{"compound": "HfZrNb2O8", "space_group": "I-42m, #121", "method": "GGA-PBEsol", "ΔH_mix relative to ZrNbO4 (P-4m2) and HfNbO4 (P-4m2) [meV/atom]": 0.015}